HfSi4C5 (Cm)
functional: HSE06
cell volume per atom: 11 Å^3/atom

CaPtSn (P4/nmm)
functional: PBEsol+SOC
density of electronic states g(E) within roughly 0.2 eV on either side of the Fermi level: 0.591 states/eV per atom